HSE06 hybrid DFT gives RbBi2F7 (P-3m1) a heat of formation of -2.47 eV/atom.
r2SCAN+D3 predicts that antimony(III) fluoride (P63) has a heat of formation of -2.45 eV/atom. Experiment gives SbF3 (orthorhombic, Ama2) a formation enthalpy of -915.5 kJ/mol (298 K).
r2SCAN meta-GGA predicts that MnGaSi (P4/nmm) has a heat of formation of -0.13 eV/atom.
r2SCAN meta-GGA predicts that rubidium strontium fluoride (P21/m) has a heat of formation of -3.61 eV/atom.